Computed values

When the band of the Si-Cl stretch of Cl bonded to Mo and Si (mixed with the Mo-Si stretch of Si bonded to three Cl and Mo; one mode per cell) at the reacting site after the step SiCl4 → SiCl3* + Cl* on clean Mo(110) (1.1 nm² cell) is calculated with DFT-PBEsol (remark: the product may have lower forms), the mean length of the bonds involved in the stretch is 2.191 angstrom.
When the band of the antisymmetric C-H stretch of CH3 bonded to N (the lower in wavenumber of 2 such; 2 modes per cell) at the reacting site after the step N-H* + Mo(NtBu)2(NMe2)2 → N-Mo(NtBu)2(NMe2)* + HNMe2 on β-Si3N4(0001) (NH2: 6.0 nm⁻², NH: 6.0 nm⁻²) (1.5 nm² cell) is calculated with rev-vdW-DF2 (remark: the product may have lower forms), the mean length of the bonds involved in the stretch is 1.109 angstrom.
When the band of the Si-O stretch of OH bonded to Si (mixed with the motion of the slab's own bonds; 3 modes per cell) at the reacting site after the step Ga-O-H* + HfCl4 → Ga-O-HfCl3* + HCl (earlier: GaMe3 binds at O-H and loses Me as CH4, then H2O replaces the grafted group's Me with OH, releasing CH4 (twice)) on hydroxylated α-cristobalite SiO2(101) (single silanols, 4.9 OH/nm²) (1.6 nm² cell) is calculated with rev-vdW-DF2 (remark: the product may have lower forms), the mean length of the bonds involved in the stretch is 1.639 angstrom.
We ran DFT-PBEsol on the band of the C-H stretch of CH3 bonded to C (mixed with the C-H stretch of CH2 bonded to C and two Rh; the higher in wavenumber of 2 such; one mode per cell) at the reacting site before the step Et* + H* → C2H6 (earlier: C2H6 dissociates at a bond to H) on clean Rh(111) (1.0 nm² cell) and found that its mean length of the bonds involved in the stretch is 1.107 angstrom.
When the band of the C-O stretch of CO bonded to Mo (the lower in wavenumber of 2 such; 4 modes per cell) at the reacting site after the step Mo(CO)6 → Mo(CO)5* + CO* on clean Cu(111) (0.9 nm² cell) is calculated with DFT-PBEsol (remark: the product may have lower forms), the mean length of the bonds involved in the stretch is 1.160 angstrom.
We ran DFT-PBEsol on the band of the Ga-O stretch of O bonded to two Ga and two Zn (one mode per cell) at the reacting site before the step O-H* + O-ZnEt* → (O)2Zn* + C2H6 (earlier: ZnEt2 binds at O-H and loses Et as C2H6) on a-InGaZnO4 surface at a coverage of 6.9 OH/nm² (1.2 nm² cell) (remark: one small patch, and a learned potential made the glass) and found that its mean length of the bonds involved in the stretch is 1.949 angstrom.
When the band of the Si-H stretch of SiH bonded to three Si (mixed with the Ge-H stretch of GeH3 bonded to Si; 3 modes per cell) at the reacting site after the step Ge2H6(g) → GeH3* + GeH3* (at two bonded surface atoms (bare Si and bare Ge)) on otherwise hydrogen-terminated Si(110) surface (1.3 nm² cell) is calculated with r2SCAN+rVV10 (remark: the product may have lower forms), the mean length of the bonds involved in the stretch is 1.492 angstrom, the Cartesian interatomic force constant along the bond is 16.0 eV/Å² and the weight of the assigned motion in the band is 65 %.
We ran DFT-PBEsol on the band of the Ru-O stretch of O bonded to Ru (one mode per cell) at the reacting site after the step RuO4 → RuO3* + O* on clean Pt(111) (1.1 nm² cell) (remark: the product may have lower forms) and found that its mean length of the bonds involved in the stretch is 1.677 angstrom.
We ran DFT-PBEsol on the band of the symmetric Si-C stretch of CH3 bonded to Si (one mode per cell) at the reacting site before the step O-SiMe3* + Al2Me6 → O-Al2Me5* + SiMe4 (earlier: SiMe3(NMe2) binds at O-H and loses NMe2 as HNMe2) on hydroxylated α-Al2O3(0001) slab bearing 15.3 bridging OH per square nanometer of surface (1.4 nm² cell) and found that its mean length of the bonds involved in the stretch is 1.887 angstrom.
We ran DFT-PBEsol on the band of the S-H stretch of hydrogen-bonded SH2 bonded to Zn (the higher in wavenumber of 2 such; one mode per cell) at the reacting site after the step S-H* + SiMe3(NMe2) → S-SiMe3* + HNMe2 on zinc-blende ZnS(110) with 1 ML of H2S (one per surface Zn), one-third dissociated into SH and H (1.2 nm² cell) (remark: the product may have lower forms) and found that its mean length of the bonds involved in the stretch is 1.432 angstrom.
When the band of the O-H stretch of hydrogen-bonded OH bonded to two Hf (one mode per cell) at the reacting site after the step O-H* + SiMe3(NMe2) → O-SiMe3* + HNMe2 on a-HfO2 surface at a coverage of 6.7 OH/nm² (1.2 nm² cell) is calculated with DFT-PBEsol (remark: one small patch, and a learned potential made the glass; the product may have lower forms), the mean length of the bonds involved in the stretch is 1.000 angstrom.
We ran rev-vdW-DF2 on the band of the symmetric B-Cl stretch of Cl bonded to B and Ru (mixed with the Ru-B stretch of B bonded to two Cl and three Ru; one mode per cell) at the reacting site after the step BCl3 → BCl2* + Cl* on clean Ru(0001) (1.0 nm² cell) (remark: the product may have lower forms) and found that its mean length of the bonds involved in the stretch is 1.883 angstrom.
When the band of the symmetric Ti-O stretch of O bonded to three Ti (the higher in wavenumber of 2 such; one mode per cell) on TiN(111), with a full layer of O in the places of the next N (0.9 nm² cell) is calculated with r2SCAN+rVV10 (remark: an idealized termination), the mean length of the bonds involved in the stretch is 1.957 angstrom and the Cartesian interatomic force constant along the bond is 3.6 eV/Å².
We ran rev-vdW-DF2 on the band of the antisymmetric Si-C stretch of CH3 bonded to Si (mixed with the rock of CH3 bonded to Si; 2 modes per cell) at the reacting site after the step N-H* + SiMe3(NMe2) → N-SiMe3* + HNMe2 on AlN(10-10), with one NH2 on each top Al and one H on each top N (0.9 nm² cell) (remark: the product may have lower forms) and found that its mean length of the bonds involved in the stretch is 1.887 angstrom.
When the band of the Ga-Cl stretch of Cl bonded to Ga (one mode per cell) at the reacting site after the step MoO2Cl2 → MoO2Cl* + Cl* on uncovered GaAs(110) (1.4 nm² cell) is calculated with DFT-PBEsol (remark: the product may have lower forms), the mean length of the bonds involved in the stretch is 2.186 angstrom.
We ran r2SCAN+rVV10 on the band of the antisymmetric C-H stretch of CH3 bonded to Si (6 modes per cell) at the reacting site after the step SiMe3(NMe2) → SiMe3* + NMe2* on bare InAs(110) (1.6 nm² cell) (remark: the product may have lower forms) and found that its mean length of the bonds involved in the stretch is 1.095 angstrom and its Cartesian interatomic force constant along the bond is 29.9 eV/Å².